DFT results

| Compound | Space group | Functional | Result |
|---|---|---|---|
| BaSrGa2 | P21/m, no. 11 | r2SCAN | lattice constant a 4.413 Å; lattice constant b 7.597 Å; lattice constant c 9.102 Å; density 4.087 g/cm³; mean distance to the nearest neighbour 2.980 Å |
| CuZnAs | P63mc, no. 186 | r2SCAN | lattice constant a 4.151 Å; lattice constant c 7.143 Å; density 6.353 g/cm³; mean distance to the nearest neighbour 2.419 Å; shortest distance from As to its first shell of neighbours 2.414 Å; longest distance from As to its first shell of neighbours 2.654 Å |